C5H13Cl3N2Cd (space group P21), on the lattice of C5H13Cl3N2Zn by DFT (LDA) -> calculated electronic band gap 4.16 eV